PBEsol, harmonic predicts that RbLa2CuTeS3 in Cmcm (element: Rb) has a single-axis r.m.s. vibration amplitude of rubidium at 298 K calculated with the PBEsol functional of 0.162 Å.